the bimolecular gas-phase abstraction step SiCl$_{3}$ + HfF$_{4}$ → SiCl$_{3}$F + HfF$_{3}$ was studied in ωB97X-D3(BJ), where its Hf-F distance (reacting bond in the first reactant) equals 1.90 Å, its Hf-F Mayer bond order (reacting bond in the first reactant) equals 0.98 and its Hirshfeld charge on the Hf in the first reactant equals 1.07 e.